Crystal, Symmetry, System, Theory, Remark, Result
Cr1 Mo1 N1, "P4/nmm, #129", constrained to the NbCrN lattice, HSE06, -, density of states within about 0.2 eV of the Fermi level 0.344 states/eV per atom
Ca1 In1 N1, "P4/nmm, #129", -, r2SCAN+rVV10, -, density of states within about 0.2 eV of the Fermi level 0.115 states/eV per atom
MoSi2-type Au2Al, -, uniaxially strained by +1.6% along [110], OFR2, -, "density of states within about 0.2 eV of the Fermi level 0.244 states/eV per atom; mean Fermi velocity 11.53 10⁵ m/s; energy relative to the unstrained cell 1.299 meV/atom; uniaxial stress, positive in tension 1.511 GPa"
Ru1 Ta2, "P-3m1, #164", -, PBEsol+SOC, -, density of states within about 0.2 eV of the Fermi level 0.430 states/eV per atom
Al1 C1 W2, "P63/mmc, #194", (10-10) in-plane biaxial strain of -0.75%, HSE06, -, "density of states within about 0.2 eV of the Fermi level 0.395 states/eV per atom; energy relative to the unstrained cell 1.956 meV/atom; mean in-plane stress, positive in tension -3.394 GPa"
CuRh2Pt, I-4m2, -, TM, -, density of states within about 0.2 eV of the Fermi level 0.879 states/eV per atom; mean Fermi velocity 3.160 10⁵ m/s
Al1 Nb2 V3, "R-3m, #166", (11-20) in-plane biaxial strain of -1.2%, LDA, -, density of states within about 0.2 eV of the Fermi level 1.060 states/eV per atom
AuAl, P213, -, r²SCAN, -, density of states within about 0.2 eV of the Fermi level 0.170 states/eV per atom
Cu3 Sr1 Zn2, "P6/mmm, #191", constrained to the SrRh3Zn2 lattice, r²SCAN, -, "density of states within about 0.2 eV of the Fermi level 0.330 states/eV per atom; Drude plasma energy (mean over directions) 6.623 eV; Drude plasma energy (in the basal plane) 5.426 eV; Drude plasma energy (along c) 8.528 eV; resistivity times mean free path, ρλ (mean over directions) 11.25 10⁻¹⁶ Ω m²; resistivity times mean free path, ρλ (in the basal plane) 15.52 10⁻¹⁶ Ω m²"
SrPbCu2As2, P-3m1, on the lattice of SrBaCu2As2, PBEsol, -, density of states within about 0.2 eV of the Fermi level 0.243 states/eV per atom
Au1 In2 Sn1, "Pm, #6", constrained to the AuAgIn2 lattice, PBEsol, doubtful: it relaxed to a cell whose proportions differ from the given one's by over 8%, "density of states within about 0.2 eV of the Fermi level 0.352 states/eV per atom; mean Fermi velocity 10.45 10⁵ m/s; Drude plasma energy (mean over directions) 8.472 eV; resistivity times mean free path, ρλ (mean over directions) 8.587 10⁻¹⁶ Ω m²"
N1 Sc2 Ti1 Zn1, "P4/mmm, #123", -, LDA, -, density of states within about 0.2 eV of the Fermi level 0.532 states/eV per atom
Ca1 Mn1 P2 Rh1, "I-4m2, #119", "under uniaxial strain of +1% in the [100] direction, other dimensions fixed", HSE06, -, "density of states within about 0.2 eV of the Fermi level 0.258 states/eV per atom; energy relative to the unstrained cell 1.411 meV/atom; uniaxial stress, positive in tension 2.962 GPa"
Ca1 Ni2 Si1, "Pmmn, #59", constrained to the BaNi2Si lattice, HSE06, -, density of states within about 0.2 eV of the Fermi level 0.276 states/eV per atom
LaCuPdAu, Pmmm, -, TPSS, -, density of states within about 0.2 eV of the Fermi level 0.643 states/eV per atom; mean Fermi velocity 3.980 10⁵ m/s
Ni1 P1 S1, "P3m1, #156", -, BEEF-vdW, -, density of states within about 0.2 eV of the Fermi level 0.354 states/eV per atom; mean Fermi velocity 6.001 10⁵ m/s
Cl1 Cs1 K1 O2, "Cm, #8", constrained to the CsRbO2Cl lattice, SOGGA, -, density of states within about 0.2 eV of the Fermi level 1.870 states/eV per atom
Al4 Ni1 Pd1 Ru4, "Amm2, #38", uniaxially strained by -1.5% along [001], PBEsol, -, "density of states within about 0.2 eV of the Fermi level 1.076 states/eV per atom; energy relative to the unstrained cell 1.171 meV/atom; uniaxial stress, positive in tension -1.985 GPa"
ordered AgIn0.5Ga0.5, "P4/mmm, #123", constrained to the Mg2InGa lattice, rVV10, -, density of states within about 0.2 eV of the Fermi level 0.390 states/eV per atom
Mn4 Ru1 Ta1, "F-43m, #216", -, r²SCAN, -, density of states within about 0.2 eV of the Fermi level 0.876 states/eV per atom
Mo4 Nb3 Ti2, "P-3m1, #164", -, SCAN, doubtful, density of states within about 0.2 eV of the Fermi level 1.007 states/eV per atom
NaPd3B, P6/mmm, -, PBEsol, -, density of states within about 0.2 eV of the Fermi level 0.230 states/eV per atom; elastic constant C11 214.4 GPa; elastic constant C12 100.8 GPa; elastic constant C13 57.49 GPa; elastic constant C33 303.5 GPa; elastic constant C44 -2.51 GPa
NaCl-type indium arsenide, -, -, vdW-DF3-opt2, -, density of states within about 0.2 eV of the Fermi level 0.593 states/eV per atom; mean Fermi velocity 8.321 10⁵ m/s
molybdenum mononitride (MoN), "P63/mmc, #194", "under uniaxial strain of +1% in the [0001] direction, other dimensions fixed", r²SCAN, -, "density of states within about 0.2 eV of the Fermi level 0.356 states/eV per atom; energy relative to the unstrained cell 2.336 meV/atom; uniaxial stress, positive in tension 7.426 GPa"
Ge2 Ta2 W1 Zr1, "I4mm, #107", -, HSE12s, -, density of states within about 0.2 eV of the Fermi level 0.447 states/eV per atom
PdRuF6, R-3, -, PBEsol+SOC, "doubtful: a missing or small moment may come from starting with too little spin, or none", "density of states within about 0.2 eV of the Fermi level 1.022 states/eV per atom; largest spin moment on one atom 1.053 μB; largest orbital moment on one atom, in size 0.021 μB"
omega-phase titanium, -, -, LDA, -, density of states within about 0.2 eV of the Fermi level 1.044 states/eV per atom; mean Fermi velocity 2.241 10⁵ m/s
Ga2 Mg1 Sr1 Zn1, "I-4m2, #119", (110) in-plane biaxial strain of -0.75%, PBEsol, -, "density of states within about 0.2 eV of the Fermi level 0.410 states/eV per atom; energy relative to the unstrained cell 0.840 meV/atom; mean in-plane stress, positive in tension -0.793 GPa"
In1 Mg3 Rh3, "R-3m, #166", -, PBEsol, -, density of states within about 0.2 eV of the Fermi level 0.282 states/eV per atom; shear modulus (Hill average) 62.21 GPa; Young's modulus (Hill average) 157.9 GPa; elastic constant C11 210.8 GPa; elastic constant C12 79.43 GPa; elastic constant C13 68.26 GPa
Pt1 S3 Te1 Zr1, "P3m1, #156", constrained to the ZrHfS3Te lattice, vdW-DF2, -, density of states within about 0.2 eV of the Fermi level 0.344 states/eV per atom
YNi2Zn3, P6/mmm, -, WC, -, density of states within about 0.2 eV of the Fermi level 0.639 states/eV per atom
Ga3 Nb1, "I4/mmm, #139", uniaxially strained by +1.6% along [001], r2SCAN+rVV10, -, "density of states within about 0.2 eV of the Fermi level 0.140 states/eV per atom; energy relative to the unstrained cell 3.034 meV/atom; uniaxial stress, positive in tension 3.959 GPa"